{"formula": "Ni2Si", "sg": "Pnma", "case": "Ni on Si's site", "xc": "RPBE + dilute-defect thermodynamics with r2SCAN vibrations", "remark": "not checked against measurements", "log10 of the equilibrium defect site fraction (per lattice site) at 400 °C, on-stoichiometry": -6.6, "base-10 logarithm of the equilibrium number of defects per lattice site at 400 °C in off-stoichiometric material with 0.2 at.% excess nickel": -2.7, "base-10 logarithm of the equilibrium number of defects per lattice site at 400 °C in off-stoichiometric material with 0.2 at.% excess silicon": -18.2}
{"formula": "ZrSi2", "sg": "Cmcm", "case": "interstitial Si, in an open site, not as a dumbbell, lowest such form found", "xc": "RPBE + dilute-defect thermodynamics with r2SCAN vibrations", "remark": "not checked against measurements", "log10 of the equilibrium defect site fraction (per lattice site) at 400 °C, on-stoichiometry": -19.3, "base-10 logarithm of the equilibrium number of defects per lattice site at 400 °C in off-stoichiometric material with 0.2 at.% excess silicon": -16.8, "base-10 logarithm of the equilibrium number of defects per lattice site at 400 °C in off-stoichiometric material with 0.2 at.% excess zirconium": -24.5}
{"formula": "intermetallic Al8Mo3", "sg": "C2/m", "case": "Al self-interstitial, most stable open-site configuration found, dumbbells excluded, monoclinic angle β = 101°", "xc": "r2SCAN + dilute-defect thermodynamics with r2SCAN vibrations", "remark": "not checked against measurements; uses lower magnetic states in which it wasn't relaxed", "log10 of the equilibrium defect site fraction (per lattice site) at 400 °C, on-stoichiometry": -27.6, "base-10 logarithm of the equilibrium number of defects per lattice site at 400 °C in off-stoichiometric material with 0.2 at.% excess aluminum": -24.4, "base-10 logarithm of the equilibrium number of defects per lattice site at 400 °C in off-stoichiometric material with 0.2 at.% excess molybdenum": -30.5}
{"formula": "intermetallic Zr4Al3", "sg": "P6/mmm", "case": "Al antisite on the Zr site, multiplicity 2, site-symmetry group -6m2", "xc": "r2SCAN + dilute-defect thermodynamics with r2SCAN vibrations", "remark": "not checked against measurements; uses lower magnetic states in which it wasn't relaxed", "log10 of the equilibrium defect site fraction (per lattice site) at 400 °C, on-stoichiometry": -11.0, "base-10 logarithm of the equilibrium number of defects per lattice site at 400 °C in off-stoichiometric material with 0.2 at.% excess aluminum": -2.8, "base-10 logarithm of the equilibrium number of defects per lattice site at 400 °C in off-stoichiometric material with 0.2 at.% excess zirconium": -19.2}